an isolated pair of neutral Te and Ir atoms, lowest electronic state found, relative to the separate atoms; scalar-relativistic ωB97M-V (remark: not checked against measurements); interaction energy (0.9 Å apart): 504.4 eV; interaction energy (1 Å apart): 319.6 eV; interaction energy (1.1 Å apart): 205.0 eV
O-doped rock-salt (Fm3̄m) Al0.83Sc0.17N with 12.5% O on the anion sublattice and 4.17% charge-compensating vacancies on the cation sublattice, no applied stress, one SQS realization with cell contents Al38Sc8N42O6; HSE06 on r2SCAN+rVV10 geometries (remark: not checked against measurements); highest filled level relative to the wurtzite phase's (aligned at the anions): 0.12 eV; lowest empty level relative to the wurtzite phase's (aligned at the anions): -0.61 eV
O interstitial near the amorphous Al2O3/amorphous InGaZn4O7 interface, 0.3 Å into the amorphous Al2O3 from interface 2, bonded to 1 Al + 1 O at charge 0, bonded to 2 Al + 1 Ga at charge -2; r2SCAN meta-GGA (remark: one site in one model; not converged with the cell's size; the same calculation in HSE06 missed its lab check); effective correlation energy U (charge -1): -0.11 eV
rutile GeO2 in P42/mnm, C on O's site, neutral, averaged over directions; r2SCAN + T-matrix and Boltzmann transport (remark: this method missed its lab check; the change in the bonds probably reaches beyond the atoms calculated); lattice thermal conductivity at 300 K (1e17 defects/cm³): 53.5 W/(m K); lattice thermal conductivity at 300 K (1e18 defects/cm³): 53.4 W/(m K); lattice thermal conductivity at 300 K (1e19 defects/cm³): 52.6 W/(m K); lattice thermal conductivity at 300 K (1e20 defects/cm³): 46.3 W/(m K); lattice thermal conductivity at 300 K (1e21 defects/cm³): 27.4 W/(m K)
CoSi in P213, freestanding [110]-oriented nanowire, 0.55 nm in diameter,, 14-atom Co7Si7 repeat unit; r2SCAN meta-GGA (remark: partly reconstructed from the ideal cut; magnetic here, unlike the bulk, perhaps spuriously); largest atomic magnetic moment: 1.77 μB; lowest atomic magnetic moment (negative if opposed to the largest): -0.04 μB; net sum of the atomic magnetic moments (per 14-atom cell): 8.77 μB
TaN in P-6m2, vacancy-mediated Ta self-diffusion, self-diffusion; RPBE on r2SCAN geometries (remark: not checked against measurements; activation energies built on it missed their lab check); migration barrier (in all three dimensions): 3.69 eV
O vacancy in amorphous In–Ga–Zn–O with a cation ratio In:Ga:Zn of 5:1:6, realization no. 3 of the 162-atom cell; r2SCAN meta-GGA (remark: a learned potential made the glass; not checked against measurements); mean energy over all O sites, relative to the most stable form found (charge +2, each only locally relaxed): 1.63 eV; standard deviation of the energy over all O sites (charge +2, each only locally relaxed): 0.65 eV
third transition state in the aqueous cleavage of the Si-O bond of SiF3-OSiH3 (a cluster model of SiO2) by HF with acetic acid, 3 further explicit waters, etchant at 1 mol/L, its parts already together, associative path; at this point: Si-O breaks; ωB97M-V/SMD//B3LYP-D4; Si-O Wiberg bond order (bond to the leaving group): 0.04; intrinsic atomic orbital charge on the central Si: 2.07 e; intrinsic atomic orbital charge on the leaving O: -0.92 e
RhCl on Rh(111); rev-vdW-DF2; shortest bond from adsorbate Rh to surface Rh: 2.43 Å; shortest bond from adsorbate Cl to surface Rh: 2.42 Å; Rh-Cl bond length within the adsorbate: 2.35 Å
free pair of neutral carbon and lead atoms, lowest-energy state found, with respect to the isolated atoms; scalar-relativistic r2SCAN (remark: not checked against measurements); interaction energy (0.5 Å apart): 808.8 eV; interaction energy (0.6 Å apart): 455.9 eV; interaction energy (0.7 Å apart): 264.8 eV
the reaction WOI2* → WI2* + O* on Si-terminated tetragonal WSi2(112); harmonic transition-state theory on RPBE//rev-vdW-DF2 (remark: the surface itself rearranges; the saddle has no imaginary mode on a rigid slab; the barrier may be too low, as DFT didn't follow the whole path); log10 of the forward rate constant in s⁻¹ (200 °C): 7.8; log10 of the forward rate constant in s⁻¹ (300 °C): 8.6; log10 of the forward rate constant in s⁻¹ (400 °C): 9.2; log10 of the backward rate constant in s⁻¹ (300 °C, per site at unit coverages): 2.9
InAs, substitutional Bi impurity at the In site; HSE06 hybrid DFT (remark: a charge may not be stable; a lower state may be missing; a further charge may be stable; this method missed its lab check); highest stable charge: 2 e
pristine W(110), reaction Zr(NMe2)4 → Zr(NMe2)3* + NMe2* (Zr(NMe2)4 = tetrakis(dimethylamido)zirconium) at a full inhibitor layer of butanethiol (bound by BuSH → C4H9* + S* + ½ H2; 2.7 per nm²), lateral cell area: 1.48 nm²; rev-vdW-DF2//r2SCAN+rVV10 (remark: not checked against measurements; the inhibitors move aside, over an unknown barrier); reaction energy (from the separated reactants to the adsorbed products): -0.33 eV
bare Ru(0001), C atom (in C9H10O3Ru; bonded to 3 C, and to Ru of the surface) of reacted tricarbonyl(2,3-dimethylbutadiene)ruthenium (split into C8H10O2Ru (on Ru) and CO (on Ru)), coverage 0.99 per nm²; r2SCAN+rVV10 (remark: other products may be lower); shortest bond length C-C: 1.46 Å; longest bond length C-C: 1.51 Å; bond length C-Ru (to the surface): 2.31 Å; height above the adsorbate-free surface's top heavy atom: 2.5 Å
transformation of CH3C(O)OOH plus SiH(GeH3)3 into CH3COOH plus SiH(GeH3)2(OGeH3) under aqueous conditions, purely implicit solvation in pure water, undissociated molecules at 1 M; LC-ωPBE-D3(BJ)/SMD//B3LYP-D4 (remark: checked against only a few measurements); Gibbs energy of reaction at 25 °C: -406.1 kJ/mol
Mo3Si in Pm-3n, Si on Mo's site; r2SCAN + dilute-defect thermodynamics with r2SCAN vibrations (remark: not checked against measurements); log10 of the equilibrium concentration per lattice site at 400 °C (stoichiometric crystal): -12.6; log10 of the equilibrium concentration per lattice site at 400 °C (0.2 at.% excess Mo): -22.5; log10 of the equilibrium concentration per lattice site at 400 °C (0.2 at.% excess Si): -2.7
amorphous SiO2 of ordinary density, built by bond switching, reaction Si-O + H2O → Si-OH + H-O of one molecule with one Si-O bond, at one 1.62 Å bond picked as typical, with the attacked Si bonded to 4 O, and the leaving O to 2 Si at an angle of 157° to the bond; PBE0-D3(BJ) on r2SCAN+rVV10 geometries (remark: not checked against measurements; the glass is a bond-switching model); energy of the molecule beside the bond before it reacts (relative to the free gas and the empty glass): -0.30 eV
[SiO2F(OH)]²⁻ + HF ⇌ [SiO2F2]²⁻ + H2O in water; PBE0-D3(BJ)/SMD//B3LYP-D4 with 12 explicit outer waters (remark: not checked against measurements, and ωB97M-V/SMD's mean absolute error on binding constants is 1.8 log units); log10 of the equilibrium constant at 25 °C: 4.6
GaMe3 adsorbed on bare rutile SnO2(110), molecular adsorption, coverage 0.78 nm⁻²; RPBE-D3//r2SCAN+rVV10 (remark: not checked against measurements; depends on the slab's thickness; at best metastable, as a reacted form is lower in r2SCAN+rVV10); adsorption energy (negative if bound): -0.86 eV
amorphous InGaZnO4 of low density (5.53 g/cm³), O atom (neighbours Ga at 1.85 Å (which has 4 O), In at 2.11 Å (4 O), In at 2.12 Å (5 O); 3.86 Å from the defect) at an O vacancy holding one H (charge +1; as H on metal; the missing O was bonded to 2 In and 1 Ga; nearest metals In at 2.0 Å, In at 2.2 Å, Ga at 2.9 Å, Ga at 3.1 Å and Zn at 3.2 Å); r2SCAN ΔSCF (remark: not checked against measurements; a learned potential made the glass; without the cell's charged background, about 0.2 eV higher per unit of positive charge); core-level O 1s binding-energy shift (relative to its element's mean in the defect-free film): 0.10 eV
gaseous RuMe2⁻, quartet, anion of: dimethylruthenium; ωB97X-D3(BJ) (remark: a ground state's spin is unsure); Ru-C distance (center to ligand): 2.176 Å; C-Ru-C angle: 170 degrees
a-InGaZnO (In:Ga:Zn = 1:1:4), 48 Zn atoms, sample 2, generated by quenching, no defect introduced; r2SCAN meta-GGA (remark: not checked against measurements; a learned potential made the glass); mean initial-state Zn 1s binding-energy shift (of the 42 bonded to 4 O, relative to the mean of all): 0.02 eV; mean initial-state Zn 1s binding-energy shift (of the 6 bonded to 5 O, relative to the mean of all): -0.13 eV
adsorbed antimony cluster of 5 atoms on clean α-Al2O3(0001), not reacted with the substrate; rev-vdW-DF2 (remark: the same calculation in r2SCAN+rVV10 missed its lab check; the flat form isn't level); energy of the heaped or upright form less the flat-lying form: 0.14 eV
a-InGaZnO (In:Ga:Zn = 2:2:1), In atom (bonded to 4 O at 2.06 to 2.16 Å), sample 2, generated by quenching, no defect introduced; HSE06 on r2SCAN geometries (remark: such values missed their lab check, which had only other elements; a learned potential made the glass); quadrupole coupling C_Q of ¹¹⁵In: -311 MHz
amorphous Ga2O3, Ga atom (neighbours O at 1.88, 1.91 and 1.97 Å; nearest metal Ga at 2.81 Å; 1.73 Å from the defect) with the most spin in its sphere at an O vacancy (charge +1; the missing O was bonded to 3 Ga; nearest metals Ga at 1.7 Å, Ga at 2.3 Å, Ga at 3.1 Å, Ga at 3.3 Å and Ga at 3.6 Å); LAK on r2SCAN geometries (remark: not checked against measurements; a learned potential made the glass; the isotropic part lacks core polarization; this form is never the stable one in HSE06); isotropic ⁶⁹Ga hyperfine coupling: 4256 MHz; principal ⁶⁹Ga hyperfine value (smallest in size): 4168 MHz; principal ⁶⁹Ga hyperfine value (middle in size): 4169 MHz; principal ⁶⁹Ga hyperfine value (largest in size): 4431 MHz
Si(OEt)4 adsorbed on Si(110), with one H on each top Si atom, molecular adsorption, coverage 0.80 nm⁻²; r2SCAN+rVV10 (remark: not checked against measurements); adsorption energy (negative if bound): -0.60 eV
the reaction Al(CH3)3* → Al(CH3)2* + CH3* on Al/Ni-terminated NiAl(110); harmonic transition-state theory on rev-vdW-DF2 (remark: this method missed its lab check on barriers); log10 of the forward rate constant in s⁻¹ (200 °C): 11.9; log10 of the forward rate constant in s⁻¹ (300 °C): 12.1; log10 of the forward rate constant in s⁻¹ (400 °C): 12.2; log10 of the backward rate constant in s⁻¹ (300 °C, per site at unit coverages): 10.4; log10 of the reaction probability per collision from the gas (300 °C): 0.0
hydroxylated monoclinic ZrO2(-111) with 4.5 bridging OH nm⁻², MoCl5 adsorbed on a full inhibitor layer of butanethiol (bound by BuSH + OH* → C4H9S* + H2O; 3.0 per nm²), less one molecule per cell,, lateral cell area: 1.33 nm²; transition-state theory on optB88-vdW//r2SCAN+rVV10 (remark: not checked against measurements; with estimated vibrations); Arrhenius activation energy of molecular desorption (400 °C): 2.18 eV; log10 of the rate constant of molecular desorption in s⁻¹ (250 °C): -3.3; log10 of the rate constant of molecular desorption in s⁻¹ (400 °C): 1.4; log10 of the rate constant of molecular desorption in s⁻¹ (550 °C): 4.4
zircon-type HfSiO4, substitutional P impurity at the Si site, charge -2, spin 1/2, about C1 symmetry, nucleus: P with 3 O at 1.66 to 1.80 Å and 1 Si at 2.44 Å, part of the defect and with the most spin; DD-PBE0 on HSE06 geometries (remark: this charge is never the stable one; the isotropic part lacks core polarization); isotropic ³¹P hyperfine coupling a: 1891 MHz; axial ³¹P hyperfine coupling b (A∥ = a + 2b): 189 MHz
amorphous In-Zn oxide (In:Zn = 1:3), Zn atom (bonded to 5 O at 1.95 to 2.20 Å), defect-free, quenched sample 3; HSE06 on r2SCAN geometries (remark: such values missed their lab check; a learned potential made the glass); quadrupole coupling C_Q of ⁶⁷Zn: -18.6 MHz
gaseous SiCl(NH3), name: amminechlorosilicon; ωB97M-V without VV10//ωB97X-D3(BJ); dipole moment: 5.43 D
anatase cell of 8 TiO2 units with 1 of its titanium atoms replaced by hafnium, (101) film at -2% biaxial strain, space group Cm, the ideal anatase cell's axes, single domain at 0 K and fixed strain; r2SCAN+rVV10 with PBEsol's Born charges and ε∞ (remark: this method missed its lab check); permittivity between fields of ±1 MV/cm (normal to the film): 66.0; polarization induced by 1 MV/cm (normal to the film, in the stiffer sense): 5.31 μC/cm²; energy density stored at 1 MV/cm (normal to the film, in the stiffer sense): 2.60 J/cm³